Calculated properties

Task: estimate the r²SCAN+rVV10 with PBEsol's Born charges and ε∞ result for a rutile cell of 16 TiO2 formula units in which 1 La and 1 Sb occupy Ti sites (minimum-energy configuration among those tried, relaxed to σ = 0, SG P1, ideal rutile axes a ≤ b, one domain, 0 K, constant strain) (remark: this method missed its lab check; the rutile cell is partly reconstructed; the rutile cell can't hold a distortion that may lower it; seems to include a switch that may be irreversible; the cell is polar, so this may be a frozen ferroelectric's response; undoped rutile TiO2 comes out much too soft).
Answer: c-axis large-signal dielectric constant κ for a ±1 MV/cm field swing 225, P(1 MV/cm) − P(0) along c in the stiffer sense 10.29 μC cm⁻², stored energy per unit volume at 1 MV/cm applied along c in the stiffer sense 4.90 J/cm³, induced polarization at 1 MV/cm in the softer direction along the c axis 29.36 μC cm⁻² and energy stored per unit volume at 1 MV/cm with the field along c in the more easily polarised sense 4.96 J/cm³

Task: estimate the r²SCAN+rVV10 with PBEsol's Born charges and ε∞ result for SrZrO3 (perovskite, 8 f.u.) with In-for-Zr substitution (×2) and O vacancy (×1) (stress-free Pm cell, most stable ordering found, pseudocubic frame with a ≤ b ≤ c, single-domain state at 0 K, strain held fixed) (remark: not checked against measurements).
Answer: a-axis large-signal dielectric constant κ for a ±1 MV/cm field swing 30.5, Pa(1 MV/cm) − Pa(0) 2.62 μC cm⁻² and volumetric energy density on charging to 1 MV cm⁻¹ along a 1.30 J/cm³